Within a mean-field microkinetic model on RPBE//rev-vdW-DF2 (worse than guessing on published processes), thermal ALD of TiSi2 on Si-terminated C49-TiSi2(021) (axes a < c < b) from Ti(N(CH3)2)3Cp, then SiH3N(CH3)2 (doses: 10 Pa for 2 s then 100 Pa for 10 s, with 5 s purges) (remark: this model missed its lab check; the model has no sink for the precursor's carbon, so any that stays limits growth; no growth of TiSi2; that may be false, as this functional puts deposition too far uphill) is found to have a net Si loading per cycle at T = 400 °C of 0.024 atoms/nm² and a net Ti loading per cycle at T = 400 °C of 0.00 atoms/nm².

Within a mean-field microkinetic model on RPBE//rev-vdW-DF2 (worse than guessing on published processes), thermally activated (plasma-free) ALD of Ti5Si3 on Ti5Si3(0001) exposing both Si and Ti, half-cycles in the order TiF4, SiH4 (doses: 10 Pa for 2 s then 100 Pa for 10 s, with 5 s purges) (remark: this model missed its lab check; some by-products' volatility is assumed; self-limited growth, off the film's composition; the amount may depend on the film's assumed reach) is found to have a net Si loading per cycle at T = 400 °C of 12 atoms/nm² and a net Ti loading per cycle at T = 400 °C of 6.3 atoms/nm².

Within a mean-field microkinetic model on rev-vdW-DF2 (worse than guessing on published processes), thermal ALD of MoSi2 on Si-terminated tetragonal MoSi2(112) from Mo(N(CH3)2)4, then SiCl4, then H2 (doses: 10 Pa for 2 s then 100 Pa for 10 s then 100 Pa for 10 s, with 5 s purges) (remark: this model missed its lab check; growth from the precursor alone may be false; the model has no sink for the precursor's carbon, so any that stays limits growth; unlimited, CVD-like growth from an endless supply of gas, off the film's composition, with solid MoC favoured) is found to have a net Si loading per cycle at T = 300 °C of 0.0060 atoms/nm².